First-principles data

With HSE06 on r2SCAN geometries, we obtain for a Zn atom (bonded to 4 O; 3.84 Å from the defect) at an O vacancy (charge 0; the missing O was bonded to 1 Ga and 2 Zn; nearest metals Zn at 1.6 Å, Ga at 1.7 Å, Zn at 1.8 Å, Zn at 2.7 Å and Zn at 3.3 Å) in amorphous InGaZnO4 (remark: such values missed their lab check; a learned potential made the glass) a C_Q(⁶⁷Zn) of 24.1 MHz.